Calculated properties

Ni3In in Pm-3m, no. 221, +1% uniaxial strain along [110] / DFT (r2SCAN) / density of states within about 0.2 eV of the Fermi energy: 0.691 states/eV per atom / Fermi-surface average of vF: 2.944 10⁵ m/s / spin polarization P close to the Fermi level: -64.07 % / largest on-site spin moment: 0.363 μB / ΔE vs. the undeformed cell: 0.781 meV per atom / uniaxial stress (tension positive): 1.944 GPa
cobalt digermanide in Fm-3m, no. 225 / hybrid DFT (HSE06) / density of states within about 0.2 eV of the Fermi energy: 0.369 states/eV per atom / Fermi-surface average of vF: 8.117 10⁵ m/s
ZrZn2Ga in I4/mmm / OFR2 / density of states within about 0.2 eV of the Fermi energy: 0.545 states/eV per atom / Fermi-surface average of vF: 5.825 10⁵ m/s
Ti2Cr in Cmcm, no. 63, -1% biaxial strain in the (001) plane / SOGGA / density of states within about 0.2 eV of the Fermi energy: 1.379 states/eV per atom / ΔE vs. the undeformed cell: 1.398 meV per atom / average of the two in-plane principal stresses (tension taken as positive): -1.951 GPa
LaScCuSi2 in I-4m2 / HSE12s+SOC / density of states within about 0.2 eV of the Fermi energy: 0.448 states/eV per atom
Sr2SnGaSi in Pm, no. 6 / DFT (PBEsol) / density of states within about 0.2 eV of the Fermi energy: 0.462 states/eV per atom / arithmetic mean of the Voigt and Reuss shear moduli: 27.27 GPa / VRH-averaged elastic modulus E: 67.41 GPa / ν (Hill average): 0.236 / longitudinal sound velocity vl (polycrystalline): 4.032 km/s / transverse wave speed cT in a polycrystalline solid: 2.370 km/s
La2NiZn in Amm2, no. 38 / DFT (r2SCAN) / density of states within about 0.2 eV of the Fermi energy: 0.893 states/eV per atom / Fermi-surface average of vF: 2.476 10⁵ m/s
TaNbCo6 in Fm-3m, no. 225, +2% biaxial strain in the (110) plane / vdW-DF-cx / density of states within about 0.2 eV of the Fermi energy: 1.036 states/eV per atom / ΔE vs. the undeformed cell: 14.47 meV per atom / average of the two in-plane principal stresses (tension taken as positive): 9.992 GPa
Ge2Pb7C in R3m / DFT (r2SCAN) / density of states within about 0.2 eV of the Fermi energy: 0.244 states/eV per atom
VGa in Cmcm, no. 63 / HSE12 / density of states within about 0.2 eV of the Fermi energy: 0.203 states/eV per atom / Fermi-surface average of vF: 4.981 10⁵ m/s
Co3Al in Fm-3m, no. 225 / AM05 / density of states within about 0.2 eV of the Fermi energy: 1.258 states/eV per atom / Fermi-surface average of vF: 2.055 10⁵ m/s / spin polarization P close to the Fermi level: -65.56 % / largest on-site spin moment: 1.641 μB
Cu2Au2Ag in C2/c, +1.5% biaxial strain in the (001) plane / hybrid DFT (HSE06) / density of states within about 0.2 eV of the Fermi energy: 0.236 states/eV per atom / ΔE vs. the undeformed cell: 3.233 meV per atom / average of the two in-plane principal stresses (tension taken as positive): 2.218 GPa
B20 nickel monosilicide, -1.2% uniaxial strain along [111] / AM05 / density of states within about 0.2 eV of the Fermi energy: 0.326 states/eV per atom / ΔE vs. the undeformed cell: 1.082 meV per atom / uniaxial stress (tension positive): -2.447 GPa
LaYAgAl in P4mm, no. 99 / SCAN+rVV10 / density of states within about 0.2 eV of the Fermi energy: 0.671 states/eV per atom / Fermi-surface average of vF: 3.451 10⁵ m/s
Ta3Mo in P2/m, no. 10 / hybrid DFT (HSE06) / density of states within about 0.2 eV of the Fermi energy: 0.864 states/eV per atom / Fermi-surface average of vF: 4.953 10⁵ m/s
Mg2Zn3 in R-3m, no. 166 / DFT (PBEsol) / density of states within about 0.2 eV of the Fermi energy: 0.369 states/eV per atom